Simulation summary

| compound | space group | system | functional | remark | result | experiment |
|---|---|---|---|---|---|---|
| InB$_{3}$Sb$_{2}$As$_{2}$ | Cm, no. 8 | - | DFT (LDA) | - | ΔH$_{f}$ 0.4 eV per atom | - |
| InAg$_{2}$Sb | R-3m, no. 166 | - | PET-OMat-S (machine-learned potential) | doubtful: it relaxed to a cell whose proportions differ from the given one's by over 8%; without LO-TO splitting | top zone-centre optical mode 113 cm-1 | - |
| HfSnS$_{2}$Se$_{2}$ | Cm, no. 8 | under uniaxial strain of -4.5% in the [001] direction, other dimensions fixed | HSE06+D3(BJ) | doubtful | calculated bandgap energy 0.6 eV | - |
| Hf$_{2}$TiSSe$_{5}$ | Cm, no. 8 | at 6 GPa | r2SCAN+D3(BJ) | - | D(E) averaged from about 0.2 eV below to about 0.2 eV above E$_{F}$ 0.110 states/eV per atom | - |
| Ti$_{6}$Al$_{3}$C$_{2}$N | Cm, no. 8 | - | DFT-PBEsol | - | bulk modulus 149 GPa | - |
| V2IrC | R3m | - | PET-OMat-S (machine-learned potential) | - | ΔH$_{f}$ -0.6 eV per atom | - |
| CsKOsO$_{4}$ | I-4, no. 82 | - | DFT-HSE06 | - | elastic stiffness constant C$_{33}$ 19.40 GPa; elastic stiffness constant C$_{44}$ 2.72 GPa; polycrystalline Poisson's ratio ν (Hill average) 0.370; aggregate compressional wave velocity V$_{P}$ 2.314 km/s; shear sound speed (polycrystalline) 1.050 km/s; Debye temperature from elastic constants 118.3 K | - |
| CsKIn2Pb2 | P4mm | +2.25% shear strain between [100] and [001] | DFT-HSE06 | doubtful | D(E) averaged from about 0.2 eV below to about 0.2 eV above E$_{F}$ 0.105 states/eV per atom | - |
| Bi$_{5}$SbWO$_{12}$ | P1, no. 1 | under biaxial strain of +3% in the (010) plane | DFT-PBEsol | - | static relative permittivity 49 | - |
| LaPo | Fm-3m, no. 225 | - | DFT-HSE06 | - | volume 36 A^3/atom | - |
| CdAlF6 | R-3 | - | vdW-DF2 | - | D(E) averaged from about 0.2 eV below to about 0.2 eV above E$_{F}$ 1.243 states/eV per atom | - |
| Sr$_{2}$Ag$_{3}$In | Cm, no. 8 | - | DFT-r2SCAN | - | D(E) averaged from about 0.4 eV below to about 0.4 eV above E$_{F}$ 0.522 states/eV per atom | - |
| Ba$_{2}$Bi$_{2}$O$_{2}$Te$_{3}$ | C2/m, no. 12 | - | DFT-r2SCAN | - | static relative permittivity 41 | - |
| MnPd$_{2}$In | Fm-3m, no. 225 | under biaxial strain of +1.5% in the (001) plane | DFT-PBEsol | without LO-TO splitting | top zone-centre optical mode 192 cm-1 | - |
| YZnSbS | R-3m | - | rVV10 | without LO-TO splitting | top zone-centre optical mode 280 cm-1 | - |
| ZrMoSi4C6 | Pmm2 | - | DFT-PBEsol | - | calculated bandgap energy 0.0 eV | - |
| Nb$_{5}$Sn | Cmmm, no. 65 | - | DFT-r2SCAN | - | room-temperature resistivity 51 μΩ-cm | - |
| AgLu$_{2}$AsSe$_{2}$ | I-4m2, no. 119 | - | DFT-r2SCAN | without LO-TO splitting | top zone-centre optical mode 202 cm-1 | - |
| MgZnSn$_{2}$As$_{4}$ | I-4, no. 82 | under biaxial strain of -1% in the (100) plane | LC-ωPBE | - | volume 25 A^3/atom | - |
| zinc-blende SnGe | - | under biaxial strain of +3% in the (001) plane | DFT-r2SCAN | - | volume 30 A^3/atom | - |
| Cs$_{2}$CaCd$_{2}$S$_{4}$ | C2/m, no. 12 | under uniaxial strain of +2.4% in the [100] direction, other dimensions fixed | DFT-r2SCAN | - | static relative permittivity 12 | - |
| Mn$_{2}$FeGe | P4/mmm, no. 123 | - | DFT-PBEsol | - | volume 12 A^3/atom | - |
| LiCuZn2 | Immm | - | vdW-DF2 | - | calculated bandgap energy 0.0 eV | - |
| Nb$_{2}$Mn$_{3}$Sn | R-3m, no. 166 | - | BLYP | - | D(E) averaged from about 0.2 eV below to about 0.2 eV above E$_{F}$ 1.201 states/eV per atom; spin polarisation in the vicinity of the Fermi level 40.91 %; highest spin moment of any atom 1.430 μB | - |
| Li3Ga | Fm-3m | - | r2SCAN+D3(BJ)-ATM | - | volume 15 A^3/atom | - |
| Si$_{7}$C | Pm, no. 6 | - | DFT-PBEsol | - | ΔH$_{f}$ 0.2 eV per atom | - |
| CrCu$_{3}$Te$_{2}$Se$_{2}$ | Cmm2, no. 35 | - | WC | - | D(E) averaged from about 0.4 eV below to about 0.4 eV above E$_{F}$ 0.383 states/eV per atom; spin polarisation in the vicinity of the Fermi level 74.46 %; highest spin moment of any atom 1.393 μB | - |
| ScCu4Al | F-43m | - | DFT (LDA) | - | D(E) averaged from about 0.2 eV below to about 0.2 eV above E$_{F}$ 0.175 states/eV per atom | - |
| TiWCoCu | Pmmm | +2% uniaxial strain along [001] | DFT-r2SCAN | - | D(E) averaged from about 0.2 eV below to about 0.2 eV above E$_{F}$ 0.841 states/eV per atom; mean Fermi speed 3.941 10⁵ m/s | - |
| MgCN2 | R-3m | - | DFT-PBEsol | - | ΔH$_{f}$ -0.7 eV per atom | formation enthalpy = -60.3 kcal/mol (298 K) |
| AgCuAl$_{4}$ | P3m1, no. 156 | - | DFT-PBEsol | - | elastic stiffness constant C$_{44}$ 51.40 GPa; polarization-averaged intraband plasma energy 8.033 eV; unscreened plasma energy in the basal plane 7.918 eV; Drude plasma energy ħω_p along the c axis 8.257 eV; (ρλ)_avg over directions 9.035 10⁻¹⁶ Ω m²; (ρλ)_ab 9.028 10⁻¹⁶ Ω m² | - |
| Sc$_{2}$Ru$_{4}$ZnGa | P4/mmm, no. 123 | - | DFT-r2SCAN | - | ρ$_{ph}$(300 K) in the ab plane 42.73 μΩ-cm; phonon-limited resistivity along the c axis at 300 K 44.65 μΩ-cm; λ$_{e}$-ph 1.007; electronic mean free path ℓ at 300 K 1.890 nm | - |